{"compound": "bare α-Al2O3(0001)", "system": "C atom (bonded to H, 2 C and Mg; C-C 1.41 to 1.42 Å, C-Mg 2.46 Å; one of 2 alike) of intact adsorbed MgCp2, coverage 0.73 per nm²", "method": "HSE06 ΔSCF on r2SCAN+rVV10 geometries", "remark": "not checked against measurements; partly dissociated, with a bond stretched by over 18%", "ΔE_B(C 1s) relative to C bound to H, 2 C and Mg in the free Mg(C5H5)2 molecule [eV]": -0.64}
{"compound": "threefold-coordinated Si with back bonds to one Ge, one O and one Si near the interface of HfO2/SiO2 on Si-strained Si0.5Ge0.5(001)", "system": "0.7 Å into the Si0.5Ge0.5 from interface 1, the upper (001) face of Si0.5Ge0.5 against SiO2, total charge 0, reaction: Si• + H2 → Si-H + H", "method": "HISS", "remark": "one path at one site in one model; the released atom ends up bonded, not free; the same calculation in HSE06 missed its lab check", "activation barrier in the forward direction [eV]": 1.06, "E_a,rev [eV]": 0.89, "reaction energy, ΔE [eV]": 0.17}
{"compound": "oxygen vacancy (V_O) close to the interface between amorphous SiO2 and amorphous InGaZnO4 (model 2)", "system": "mixed Ga/In/Zn coordination (1/1/1), 2.3 Å inside a-InGaZnO4 from interface 1", "method": "r²SCAN", "remark": "one site in one model; one charge is only metastable; the glass itself may hold the carrier; the defect moves or rebonds away from this site; includes a wider rearrangement of the stack; not converged with the cell's size; an unsure charge correction; a lower structure may be missing; the same calculation in HSE06 missed its lab check", "+2/0 trap level above the valence band edge of amorphous InGaZnO4 [eV]": 2.34}
{"compound": "a-InGaZnO (In:Ga:Zn = 2:1:2)", "system": "Ga atom (bonded to 5 O; 3.33 Å from the defect) at interstitial H (charge +1; as a hydroxyl; nearest metals Ga at 2.3 Å, Ga at 2.3 Å, Zn at 2.7 Å, In at 2.8 Å and Zn at 3.0 Å)", "method": "r²SCAN", "remark": "such values missed their lab check; a learned potential made the glass", "⁷¹Ga C_Q [MHz]": 14.4, "electric-field-gradient (EFG) asymmetry η": 0.48}
{"compound": "F adsorbed on clean Mo(100), coverage 2.5 nm⁻²", "system": "reaction HF(g) → F(surface) + 1/2 H2(g), surface unit cell of 0.79 nm²", "method": "RPBE//r2SCAN+rVV10", "remark": "r2SCAN+rVV10 missed its lab check; a rebuilt layer, which a real surface needn't reach; r2SCAN+rVV10's magnetism here may be an artefact", "cumulative average reaction energy up to this coverage, starting from zero [eV]": -1.31}
{"compound": "silicon–carbon bond cleavage by the F⁻ ion in water for SiC or SiCO modeled as the cluster Si(OH)3-CH2SiH3", "system": "extra explicit waters: 2, etchant: 1 M, mechanism: associative", "method": "ωB97M-V/C-PCM//B3LYP-D4", "remark": "this method missed its lab check", "Gibbs free energy of the reactant complex relative to the separated reactants at 25 °C [kJ mol⁻¹]": -5.2, "ΔG‡(TS1) vs. separated reactants (Si–F formation, 25 °C) [kJ mol⁻¹]": 37.2, "G(adduct intermediate) − G(separated reactants) at 25 °C [kJ mol⁻¹]": 22.9, "Gibbs energy at 25 °C of the second transition state, where the Si–C bond is cleaved and hydrogen is transferred, referenced to infinitely separated reactants [kJ mol⁻¹]": 111.1, "ΔG of the product complex vs. separated reactants (25 °C) [kJ mol⁻¹]": -58.9}
{"compound": "amorphous InGaZnO4 with 6.9 OH per nm²", "system": "Si atom (bonded to 2 H and 2 I, and to O of the surface) of intact adsorbed SiH2I2, coverage 0.86 per nm²", "method": "HSE06 ΔSCF on r2SCAN+rVV10 geometries", "remark": "not checked against measurements; one small patch, and a learned potential made the glass; the surface is metastable, as it has a lower form; at best metastable, as a reacted form is lower", "Si 2p3/2 BE shift relative to gas-phase SiH2I2 (Si bonded to 2 H and 2 I) [eV]": -0.92}
{"compound": "gas-phase dissociative ionization e⁻ + Sc(vinyl)Cl2 → Sc(vinyl)Cl + Cl⁺ + 2 e⁻", "method": "B2GP-PLYP-D3(BJ)//ωB97X-D3(BJ)", "remark": "not checked against measurements", "thermochemical threshold E_th(0 K) [eV]": 18.18}
{"compound": "wurtzite AlN", "space_group": "P6_3mc", "system": "Zn substitutional on Al, -1 charge state, 1 × 10²⁰ defects per cm³, excluding phonon scattering by free carriers", "method": "r2SCAN + T-matrix and Boltzmann transport", "remark": "this method missed its lab check on dopants that give free carriers; the defect's scattering is probably a little low", "in-plane (⊥ c) lattice thermal conductivity at room temperature [W m-1 K-1]": 168, "phonon thermal conductivity parallel to the c-axis at room temperature [W m-1 K-1]": 163}
{"compound": "Mn/1H-WSe2 free-standing monolayer with one Se2 double vacancy, both Se atoms of a column removed (one Mn atom)", "system": "relaxed adsorbed position, 79 atoms per periodic cell of the sheet", "method": "HSE06+rVV10 on r2SCAN+rVV10 geometries", "ε_HOMO relative to E_vac on the atom's side [eV]": -5.15, "lowest unoccupied level relative to vacuum on the atom side [eV]": -3.63}
{"compound": "clean Rh(111) surface", "system": "Cl atom (bonded to Hf, and to Rh of the surface; one of 3 alike) of intact adsorbed HfCl4, surface coverage 1.01 nm⁻²", "method": "r2SCAN ΔSCF on r2SCAN+rVV10 geometries", "remark": "its lab check passed, but had no case like this", "Cl 2p3/2 XPS peak position on a Fermi-referenced binding-energy scale calibrated with one measured line [eV]": 198.36}
{"compound": "fragmentation pathway [IF4]⁺ → IF3 + [F]⁺ (gas phase)", "method": "ωB97M-V//ωB97X-D3(BJ)", "remark": "not checked against measurements", "reaction energy for dissociation at 0 K [eV]": 9.57}
{"compound": "methylated silica glass (SiCOH) with three Si atoms per methyl group (simulation cell Si30C10O55H30)", "system": "one Xe atom, at the transition state in the bottleneck of one simulation cell, centered 1.46 Å from the nearest atom of the unperturbed glass, shortest contact Xe···H 2.86 Å", "method": "r2SCAN+rVV10", "remark": "the glass is a bond-switching model", "highest harmonic vibrational wavenumber of the guest in the rigid glass [1/cm]": 100, "2nd highest harmonic frequency of the guest (host atoms fixed) [1/cm]": 70}
{"compound": "transition state for N diffusion into W(110)", "system": "N coverage 1.8 atoms/nm², between the most stable subsurface sites at depths of up to 2.15 Å and 2.15–4.3 Å", "method": "rev-vdW-DF2", "lower of the two N vibrational frequencies perpendicular to the path (host atoms fixed) [1/cm]": 628, "N vib. freq. (fixed host, higher of 2 modes ⊥ to path) [1/cm]": 791}
{"compound": "gaseous BOCl2", "system": "name: dichlorooxoboron", "method": "binary-encounter-Bethe (BEB) theory on Hartree-Fock orbitals with an ωB97M-V threshold", "remark": "not checked against measurements; its ionization threshold is unsure", "total electron impact ionisation cross-section at 15 eV [Å²]": 0.546, "total electron impact ionisation cross-section at 20 eV [Å²]": 2.29, "total electron impact ionisation cross-section at 30 eV [Å²]": 5.10, "total electron impact ionisation cross-section at 50 eV [Å²]": 7.61, "total electron impact ionisation cross-section at 70 eV [Å²]": 8.26, "total electron impact ionisation cross-section at 100 eV [Å²]": 8.17}
{"compound": "gaseous Ti(OMe)", "system": "name: methoxotitanium", "method": "ωB97M-V//ωB97X-D3(BJ)", "remark": "not checked against measurements; a ground state's spin is unsure", "vertical ionization energy [eV]": 6.19, "adiabatic IP [eV]": 6.04, "vertical electron affinity [eV]": 0.69, "AEA [eV]": 0.77}